{"compound": "monoclinic RbPuP2S7", "space_group": "P2_1/c", "method": "r2SCAN", "elastic constant C46 [GPa]": 1.8}
{"compound": "monoclinic NaMn(SeO4)2", "space_group": "C2/m", "method": "r2SCAN", "mean Bader charge on sodium atoms [e]": 0.91, "mean Bader charge on manganese atoms [e]": 1.93, "mean Bader charge on selenium atoms [e]": 2.99, "mean Bader charge on oxygen atoms [e]": -1.10}
{"compound": "triclinic C14H16N10O8S2", "space_group": "P-1", "method": "r2SCAN+rVV10", "mean Bader charge on carbon atoms [e]": 0.50, "mean Bader charge on hydrogen atoms [e]": 0.17, "mean Bader charge on oxygen atoms [e]": -0.86, "mean Bader charge on nitrogen atoms [e]": -0.53, "mean Bader charge on sulfur atoms [e]": 1.25}
{"compound": "orthorhombic FeCoRhIr", "space_group": "Pmmm", "method": "r2SCAN", "closest Co–Rh contact distance [Å]": 2.59, "closest Fe–Ir contact distance [Å]": 2.59}
{"compound": "cubic TaFeOsAl", "space_group": "F-43m", "method": "r2SCAN shifted to the HSE06 gap", "α_dir(589 nm) [per μm]": 25, "ideal solar cell efficiency η (thickness L = 0.5 μm, direct absorption) [%]": 23.1}
{"compound": "cubic FrRb2Sb", "space_group": "Fm-3m", "method": "r2SCAN+rVV10", "average atomic basin volume of francium from Bader analysis [Å3]": 45.1, "average atomic basin volume of rubidium from Bader analysis [Å3]": 30.2, "average atomic basin volume of antimony from Bader analysis [Å3]": 69.7}
{"compound": "tetragonal Fe3Al", "space_group": "I4/mmm", "method": "r2SCAN", "absorptive part of the interband relative permittivity at 3 eV": 14, "absorptive part of the interband relative permittivity at 5 eV": 5.8}
{"compound": "Nb3Te4S2", "space_group": "C2/m", "method": "r2SCAN+rVV10", "elastic constant C11 [GPa]": 42.2, "elastic constant C12 [GPa]": 20.8, "elastic constant C13 [GPa]": 19.4, "elastic constant C22 [GPa]": 97.6, "elastic constant C23 [GPa]": 22.3, "elastic constant C33 [GPa]": 115}
{"compound": "Y2Ni15Ir2", "space_group": "R-3m", "method": "r2SCAN", "partial DOS of Y 4d states at EF per eV and Y atom": 0.29, "partial DOS of Ni 3d states at EF per eV and Ni atom": 0.90, "partial DOS of Ir 5d states at EF per eV and Ir atom": 0.97}
{"compound": "NiCo5Se8", "space_group": "F-43m", "method": "r2SCAN", "formation energy [eV/atom]": -0.34}
{"compound": "monoclinic Ba2SrIn2Bi4", "space_group": "C2/m", "method": "r2SCAN+rVV10", "unscreened free-electron (Drude) plasma energy [eV]": 2.89, "minimum unscreened plasma energy over polarizations [eV]": 0.77, "lowest plasmon energy ħω_pl [eV]": 10.83, "fraction of incident sunlight absorbed by an opaque specimen [%]": 56, "light transmittance τv of a 10 nm layer [%]": 29, "width of the hyperbolic frequency range [eV]": 0.35}
{"compound": "YHf2Pt2", "space_group": "I4/mmm", "method": "r2SCAN", "absorptive part of the interband relative permittivity at 0.5 eV": 28, "absorptive part of the interband relative permittivity at 0.75 eV": 30, "absorptive part of the interband relative permittivity at 1 eV": 27, "absorptive part of the interband relative permittivity at 1.25 eV": 18, "absorptive part of the interband relative permittivity at 1.5 eV": 18, "absorptive part of the interband relative permittivity at 2 eV": 14}